| Formula | Case | Theory | Highest occupied orbital energy of the initial slab on the absolute vacuum scale [eV] | Slab LUMO energy vs. vacuum before the reaction step [eV] | Δμ⊥ per cell (initial surface → TS, outward positive) [e Å] |
|---|---|---|---|---|---|
| α-cristobalite SiO2(101) slab terminated with F at an areal density of 4.9 nm⁻² | etch step (*O)SiF3 + CF4(g) → *OCF3 + SiF4(g) (CF4 breaking the last Si-O back bond; once the site has reacted with 2 HF), 1.63 nm² cell | r2SCAN+rVV10 | -9.17 | -2.26 | 0.55 |